| compound | space group | system | theory | remark | result |
|---|---|---|---|---|---|
| gas-phase proton-transfer reaction SiH3N(CH3)2 + (CH3)2NNH2 → SiH3NHN(CH3)2 + HN(CH3)2 | - | - | transition-state theory with Eckart tunneling on ωB97M-V//ωB97X-D3(BJ) | this method missed its lab check on rates | log10 of the rate constant in cm³ molecule⁻¹ s⁻¹ (100 °C, high-pressure limit) -28.8; log10 of the rate constant in cm³ molecule⁻¹ s⁻¹ (200 °C, high-pressure limit) -26.2; log10 of the rate constant in cm³ molecule⁻¹ s⁻¹ (300 °C, high-pressure limit) -24.4; log10 of the rate constant in cm³ molecule⁻¹ s⁻¹ (400 °C, high-pressure limit) -23.2 |
| monoclinic zirconium(IV) oxide | P2_1/c | Se_O, charge -1, spin 1/2, on the O site with 3 Zr at a mean 2.09 Å, about C1 symmetry, nucleus: Zr with 6 O at 2.14 to 2.27 Å and 1 Se at 2.49 Å, with the most spin | HSE | hardly checked against measurements for such a metal; the orbital term is left out, and may be large; the isotropic part lacks core polarization | axial ⁹¹Zr hyperfine coupling b (A∥ = a + 2b) 10.3 MHz |
| α-cristobalite SiO2(101) with 4.9 single silanols per nm² | - | band of the bend of CH bonded to two O (mixed with the antisymmetric O-C stretch of CH bonded to two O; the higher in wavenumber of 2 such; one mode per cell) at the reacting site after the step O-Ru(C5H5)* + HCOOH → O-Ru(O2CH)* + CpH (earlier: RuCp2 binds at O-H and loses Cp as CpH), 1.6 nm² cell | GGA-PBEsol | such values missed their lab check in r2SCAN+rVV10; the product may have lower forms | harmonic wavenumber 1236 cm-1 |
| bare GaP(110) | - | etch step *GaF + HF(g) → *GaF-F + H (on 1 P) (HF splitting its H-F bond; once the site has reacted with 1 HF), 1.25 nm² cell | RPBE//r2SCAN+rVV10 | not checked against measurements; other bonds change too; the product isn't quite the equation's | reaction energy (from the separated reactants to the product) -0.56 eV |
| amorphous Ta2O5 with 4.7 OH per nm² | - | etch step *Ta + *OH + HCl(g) → *Ta-Cl + H2O(g) (HCl turning OH into H2O), 1.27 nm² cell | r2SCAN+rVV10 | one patch of a glass that a learned potential made; the surface is metastable, as it has a lower form | length of the new Ta-Cl bond in the product 2.48 Å |
| a-ZrO2-coated a-SiO2 | - | O atom (bonded to 3 Zr at 2.00 to 2.24 Å; 3.5 Å from the defect's centre; 4.4 Å into the amorphous ZrO2 from the interface) at interstitial H (charge -1; 3.1 Å into the amorphous ZrO2 from the interface) in a stack | PBEsol ΔSCF on HSE06 geometries | atoms' shifts narrowly missed their lab check; one small model of the interface | core-level O 1s binding-energy shift (relative to the mean line inside the amorphous ZrO2 without the defect) -0.52 eV; initial-state part of the O 1s shift (relative to the mean line inside the amorphous ZrO2 without the defect) -0.49 eV; final-state (screening) part of the O 1s shift (relative to the mean line inside the amorphous ZrO2 without the defect) -0.03 eV |
| ZnEt2 adsorbed on hydroxylated tetragonal SrTiO3(001), SrO-ended, with 3.3 OH that bridge two Sr and 3.3 lattice OH per nm² | - | coverage 0.83 per nm², intact | RPBE-D3//r2SCAN+rVV10 | not checked against measurements; the real surface's reconstruction is left out; the surface is metastable, as it has a lower form; a bond of the surface opens | adsorption energy (negative if bound) -1.23 eV |
| CH2CHCCH on Rh(100) | - | - | detailed balance with unit sticking on RPBE//rev-vdW-DF2 | the same calculation in rev-vdW-DF2 missed its lab check on binding energies | log10 of the desorption rate constant in s⁻¹ (200 °C) -10.0; log10 of the desorption rate constant in s⁻¹ (300 °C) -4.9; log10 of the desorption rate constant in s⁻¹ (400 °C) -1.4 |
| a-GaZnO (Ga:Zn = 5:1) | - | O atom (bonded to 2 Ga and 1 Zn; 3.21 Å from the defect) at an O vacancy (charge 0; the missing O was bonded to 3 Ga; nearest metals Ga at 1.5 Å, Ga at 1.6 Å, Ga at 2.8 Å, Ga at 3.1 Å and Ga at 3.7 Å) | r²SCAN | such values missed their lab check; a learned potential made the glass; the sign means little, as η is near 1 | quadrupole coupling C_Q of ¹⁷O 5.25 MHz; field-gradient asymmetry η 0.98 |
| a-InZnO (In:Zn = 1:2) | - | In atom (bonded to 4 O; to 5 O without the defect; 3.27 Å from the defect) at an O vacancy holding two H (charge +2; as one H on metal and a hydroxyl; the missing O was bonded to 2 In and 2 Zn; nearest metals Zn at 1.9 Å, In at 2.4 Å, Zn at 2.7 Å, In at 2.7 Å and Zn at 3.1 Å) | HSE06 on r2SCAN geometries | such values missed their lab check, which had only other elements; a learned potential made the glass | quadrupole coupling C_Q of ¹¹⁵In 281 MHz |
| a-ZrO2-coated a-Al2O3 | - | Zr atom (bonded to 6 O at 2.07 to 2.29 Å; 2.1 Å from the defect's centre; 4.8 Å into the amorphous ZrO2 from the other interface) at an O vacancy (charge 0; 5.5 Å into the amorphous ZrO2 from the interface) in a stack | HSE06 ΔSCF | atoms' shifts narrowly missed their lab check; one small model of the interface | core-level Zr 3d binding-energy shift (relative to the same atom without the defect) -1.27 eV |
| hydroxylated α-Al2O3(0001) surface bearing 15.3 bridging OH per nm² | - | reaction O-WF5* + H2O → O-WF4(OH)* + HF (co-reactant's ligand exchange; following O-H* + WF6 → O-WF5* + HF; the grafted W is bonded to one O of the surface), 1.37 nm² surface cell | rev-vdW-DF2//r2SCAN+rVV10 | r2SCAN+rVV10 missed its lab check on barriers; other bonds change too | reverse barrier (from the adsorbed products) 1.02 eV |
| gaseous Y(OAc)3 | - | name: tris(acetato)yttrium | binary-encounter-Bethe (BEB) theory on Hartree-Fock orbitals with an ωB97M-V threshold | not checked against measurements | peak total electron-impact ionization cross section 23.7 Å²; electron energy at the peak of the ionization cross section 92 eV |
| amorphous In-Zn oxide (In:Zn = 1:5) | - | O atom (bonded to 4 Zn; 3.35 Å from the defect) at an O vacancy with one H 2.3 Å away (charge -1; as H on metal; the missing O was bonded to 1 In and 4 Zn; the metals nearest to the vacant site are Zn at 1.5 Å, Zn at 1.7 Å, Zn at 2.0 Å, Zn at 2.4 Å and In at 2.4 Å) | r²SCAN | not checked against measurements; a learned potential made the glass; it may ionize in a larger cell; metals trap two of the electrons, and in HSE06 such forms are almost never as stable as charge +1; without the cell's charged background, about 0.2 eV higher per unit of positive charge; with the core hole its sign may differ | initial-state O 1s binding-energy shift (relative to its element's mean in the defect-free film) -0.28 eV; initial-state O 1s binding-energy shift (relative to the same atom without the defect) -0.13 eV |
| amorphous SiOCN with 11% H (modelled as Si40O40N18C10H14) | - | reaction Si-O + CH3OH → Si-OCH3 + H-O of one molecule with one Si-O bond, at one 1.68 Å bond picked for a low product, with the attacked Si bonded to 2 O, 1 N and 1 C, and the leaving O to 2 Si at an angle of 153° to the bond | rev-vdW-DF2 on r2SCAN+rVV10 geometries | not checked against measurements; the glass is a bond-switching model | energy of the molecule beside the bond before it reacts (relative to the free gas and the empty glass) -0.72 eV |
| reaction H2* → 2 H* on Ni/Si-terminated NiSi(010) (axes b < a < c) | - | - | RPBE//rev-vdW-DF2 | not checked against measurements | reaction energy (each species adsorbed separately) -0.77 eV |
| bare NiAl(110) surface | - | ordered monolayer of the carboxylic acid C3H6O2 (R-COOH → RCOO* + ½ H2, R = ethyl), Γ = 4.33 molecules nm⁻², 1/cell | r2SCAN+rVV10 on rev-vdW-DF2 geometries | this kind of calculation missed its lab check; such changes were mostly too negative | change in work function on coating -2.07 eV |
| a-InGaO (In:Ga = 1:1) | - | mean spectrum of 8 random O atoms, no defects, quench #7, broadening = 1 eV, energy calibrated to expt. ZnO peak | r2SCAN with half a core hole | such values missed their lab check; a learned potential made the glass | onset of the O K-edge absorption (where the cross-section reaches 0.25 Mb) 531.99 eV; centroid of the O K-edge absorption (over 528 to 548 eV) 538.90 eV; peak energy of the O K-edge absorption (1st of 2 peaks) 534.2 eV; peak energy of the O K-edge absorption (2nd of 2 peaks) 538.7 eV |
| HfO2/SiO2 on strained Si0.5Ge0.5(001) with the in-plane lattice constant of Si | - | Si atom (bonded to 3 Ge at 2.36 to 2.38 Å and 1 Si at 2.38 Å; 5.5 Å from the defect's centre; 6.0 Å into the Si0.5Ge0.5 from the Si0.5Ge0.5/SiO2 interface at the channel's upper face) at interstitial H (charge +1; 8.1 Å into the Si0.5Ge0.5 from the Si0.5Ge0.5/SiO2 interface at the channel's lower face) in a stack | PBEsol ΔSCF on HSE06 geometries | atoms' shifts narrowly missed their lab check; one small model of the interface; the alloy is an ordered stand-in; includes a wider rearrangement of the stack; atoms move off their sites; the frozen core made Si's shifts 12% too large in test molecules | core-level Si 2p binding-energy shift (relative to the same atom without the defect) 0.16 eV; initial-state part of the Si 2p shift (relative to the same atom without the defect) 0.17 eV; final-state (screening) part of the Si 2p shift (relative to the same atom without the defect) -0.01 eV |
| monoclinic cobalt monogermanide | - | - | r2SCAN + Boltzmann transport | this method missed its lab check | phonon-limited resistivity at 673 K (xx, along a) 121 μΩ cm; phonon-limited resistivity at 673 K (yy, along b) 15.0 μΩ cm; phonon-limited resistivity at 673 K (zz) 89.1 μΩ cm; phonon-limited resistivity at 673 K (xz) 2.69 μΩ cm; phonon-limited resistivity at 673 K (averaged over directions) 34.9 μΩ cm |
| solid Mn(C7H11)(CO)3 (C7H11 has SMILES C=C(C)[CH-]C(=C)C) | - | molecular crystal, space group P21/m, 2 formula units per primitive cell | r2SCAN-D4//rev-vdW-DF2 | the same calculation in rev-vdW-DF2 missed its lab check on differences between like compounds; melting and decomposition are ignored; this method overstates metal-organics' vapor pressures, on average over tenfold | log10 of the vapor pressure in Pa (0 °C) 0.6; log10 of the vapor pressure in Pa (25 °C) 1.9; log10 of the vapor pressure in Pa (50 °C) 2.9; log10 of the vapor pressure in Pa (100 °C) 4.6; sublimation temperature at a vapor pressure of 1 Torr 304 K |
| C_O + H near the interface of amorphous Al2O3 on amorphous InGa3Zn2O8 | - | 1.8 Å deep in a-InGa3Zn2O8, measured from interface 1 | TASK | one site in one model; a metastable level in HSE06; the glass itself may hold the carrier; the passivant doesn't stay bonded at the defect; includes a wider rearrangement of the stack; an unsure charge correction; its depth differs with its charge; the same calculation in HSE06 missed its lab check | transition level above valence band of amorphous InGa3Zn2O8 (+3/+2) 2.50 eV |
| nickel | Fm-3m | under [100] uniaxial tensile stress | r²SCAN | - | true tensile stress (at 1% tensile strain) 1.96 GPa; true tensile stress (at 2.5% tensile strain) 4.94 GPa; true tensile stress (at 5% tensile strain) 10.2 GPa; true tensile stress (at 7.5% tensile strain) 15.2 GPa; true tensile stress (at 10% tensile strain) 20.0 GPa; true tensile stress (at 12.5% tensile strain) 24.4 GPa |
| trimolybdenum silicide | Pm-3n | Sn_Si | r²SCAN | - | Bader charge of Sn -0.31 e; magnetic moment of Sn 0 μB; relaxation volume 8.0 Å³; shortest Sn-Mo distance 2.80 Å |